LDA predicts that nickel (Ni) in Fm$\bar{3}$m, No. 225 has a net magnetic moment μ of 0.57 μ_B/atom. Measurements on Ni (Fm-3m) find a saturation moment per atom of 0.616 μB (near 0 K).
PBE gives OsFeSb$_3$As in Pm, No. 6 (uniaxial strain ε = -1.5% along [010]) an atomic volume of 20.1 Å³/atom.